- regular Si-O bond near the interface of SiO2 on the polar faces of 4H-SiC (model 4), 1.4 Å into the amorphous SiO2 from interface 1, the Si face, (0001), of 4H-SiC against SiO2, total charge 0, reaction: Si-O + H2 → Si-H + H-O: HISS (remark: one path at one site in one model; not checked against measurements) IS energy referenced to the separated reactants, neutral site and gas-phase H2 0.03 eV, energy of the transition state with respect to the neutral site plus free H2 2.49 eV, energy of the final state with respect to the neutral site plus free H2 1.44 eV
- oxygen vacancy near the a-ZrO2/a-Al2O3 interface, 0.6 Å into the amorphous ZrO2 from interface 1, total charge 0, reaction: the O vacancy + H2 → 2 H on its cations: r²SCAN (remark: one path at one site in one model; the H2 is bound to the site; an end point may not be fully relaxed; the start is hardly a minimum; not checked against measurements) IS energy referenced to the separated reactants, neutral site and gas-phase H2 0.48 eV